Simulation summary

When an In atom (bonded to 5 O; 3.99 Å from the defect) at an O vacancy holding two H (charge +2; as one H on metal and a hydroxyl; the missing O was bonded to 2 In and 2 Zn; nearest metals Zn at 1.9 Å, Zn at 2.0 Å, In at 2.3 Å, In at 2.7 Å and Ga at 3.5 Å) in a-InGaZnO4 at a low density of 5.24 g/cm³ is calculated with HSE06 on r²SCAN geometries (remark: such values missed their lab check, which had only other elements; a learned potential made the glass), the ¹¹⁵In nuclear quadrupole coupling constant (C_Q) is 298 MHz.